Calculations on the 12 O atoms (those within 4 Å of the defect) at an O vacancy holding one H (charge +1; as H on metal; the missing O was bonded to 1 Ga and 2 Zn; nearest metals Ga at 1.7 Å, Zn at 2.0 Å, Zn at 2.1 Å, Ga at 3.0 Å and Zn at 3.4 Å) in a-Ga-Zn-O (cation ratio Ga:Zn = 1:2) with r²SCAN (remark: not checked against measurements; a learned potential made the glass; without the cell's charged background, about 0.2 eV higher per unit of positive charge) yield a mean initial-state O 1s binding-energy shift (relative to the same atoms without the defect) of 0.25 eV.
Calculations on the 14 O atoms (those within 4 Å of the defect) at an O vacancy holding one H (charge -1; as H on metal; the missing O was bonded to 2 Ga and 1 Zn; nearest metals Ga at 1.4 Å, Zn at 1.9 Å, Ga at 2.3 Å, Ga at 3.0 Å and Zn at 3.4 Å) in amorphous InGaZnO4 (a-InGaZnO4) with r²SCAN (remark: not checked against measurements; a learned potential made the glass; it may ionize in a larger cell; metals trap two of the electrons, and in HSE06 such forms are almost never as stable as charge +1; without the cell's charged background, about 0.2 eV higher per unit of positive charge) yield a mean initial-state O 1s binding-energy shift (relative to the same atoms without the defect) of -0.20 eV.
With r²SCAN, we obtain for the 10 non-hydroxyl O atoms (those within 4 Å of the defect) at interstitial H (charge -1; as a hydroxyl; nearest metals Zn at 2.6 Å, In at 2.6 Å, Ga at 2.6 Å, Zn at 2.6 Å and Ga at 2.7 Å) in a-In–Ga–Zn–O with cation ratio In:Ga:Zn = 5:1:3 (remark: not checked against measurements; a learned potential made the glass; it may ionize in a larger cell; metals trap two of the electrons, and in HSE06 such forms are almost never as stable as charge +1; includes a lasting rearrangement of the glass; without the cell's charged background, about 0.2 eV higher per unit of positive charge) a mean initial-state O 1s binding-energy shift (relative to the same atoms without the defect) of -0.14 eV.
With r²SCAN, we obtain for the 12 O atoms (those within 4 Å of the defect) at an O vacancy (charge 0; the missing O was bonded to 2 Ga and 1 Zn; nearest metals Ga at 1.7 Å, Ga at 1.7 Å, Zn at 2.8 Å, Ga at 3.2 Å and Ga at 3.3 Å) in amorphous In-Ga-Zn oxide (In:Ga:Zn = 1:3:2) (remark: not checked against measurements; a learned potential made the glass) a mean initial-state O 1s binding-energy shift (relative to the same atoms without the defect) of 0.02 eV.
Calculations on the 11 O atoms (those within 4 Å of the defect) at an O vacancy (charge +2; the missing O was bonded to 4 In; nearest metals In at 2.3 Å, In at 2.4 Å, In at 2.5 Å, In at 2.8 Å and Zn at 3.4 Å) in amorphous In-Zn oxide (In:Zn = 2:1) with r²SCAN (remark: not checked against measurements; a learned potential made the glass; without the cell's charged background, about 0.2 eV higher per unit of positive charge) yield a mean initial-state O 1s binding-energy shift (relative to the same atoms without the defect) of 0.29 eV.
Calculations on the 13 O atoms (those within 4 Å of the defect) at an O vacancy holding one H (charge -1; as H on metal; the missing O was bonded to 1 In and 2 Ga; nearest metals Ga at 1.7 Å, In at 1.8 Å, Ga at 2.1 Å, Ga at 3.0 Å and Ga at 3.5 Å) in amorphous In-Ga-Zn oxide (In:Ga:Zn = 2:3:1) with r²SCAN (remark: not checked against measurements; a learned potential made the glass; the structure isn't a minimum in HSE06; metals trap two of the electrons, and in HSE06 such forms are almost never as stable as charge +1; includes a lasting rearrangement of the glass; without the cell's charged background, about 0.2 eV higher per unit of positive charge) yield a mean initial-state O 1s binding-energy shift (relative to the same atoms without the defect) of 0.03 eV.
With r²SCAN, we obtain for the 13 non-hydroxyl O atoms (those within 4 Å of the defect) at interstitial H (charge -1; as a hydroxyl; nearest metals Ga at 2.4 Å, Zn at 2.5 Å, Zn at 2.7 Å, Ga at 3.2 Å and Ga at 3.2 Å) in a-Ga-Zn-O (cation ratio Ga:Zn = 2:1) (remark: not checked against measurements; a learned potential made the glass; metals trap two of the electrons; without the cell's charged background, about 0.2 eV higher per unit of positive charge) a mean initial-state O 1s binding-energy shift (relative to the same atoms without the defect) of -0.18 eV.
With r²SCAN, we obtain for the 13 O atoms (those within 4 Å of the defect) at an O vacancy (charge +2; the missing O was bonded to 3 In; nearest metals In at 2.4 Å, In at 2.6 Å, In at 2.8 Å, In at 2.8 Å and Ga at 2.9 Å) in a-In-Ga-O (cation ratio In:Ga = 3:1) (remark: not checked against measurements; a learned potential made the glass; without the cell's charged background, about 0.2 eV higher per unit of positive charge) a mean initial-state O 1s binding-energy shift (relative to the same atoms without the defect) of 0.13 eV.